Within r2SCAN, CrB-type yttrium monosilicide(010) in Cmcm (remark: on (010), nearest to Si and Y) is found to have a CH4 dissociated-state energy with the fragments next to each other (r2SCAN meta-GGA) of 0.33 eV. Within r2SCAN, LaCuSn(10-12) in P6_3/mmc (remark: on (10−12), nearest to Cu) is found to have a CH4 dissociated-state energy with the fragments next to each other (r2SCAN meta-GGA) of -0.31 eV. Within r2SCAN, the (0001) surface of Rh8Cu3Sn6 in R-3 (remark: on (0001), nearest to Rh) is found to have a CH4 dissociated-state energy with the fragments next to each other (r2SCAN meta-GGA) of 0.60 eV. Within r2SCAN, PrCo2Ge2(103) in I4/mmm (remark: on (103), nearest to Co) is found to have a CH4 dissociated-state energy with the fragments next to each other (r2SCAN meta-GGA) of 0.97 eV.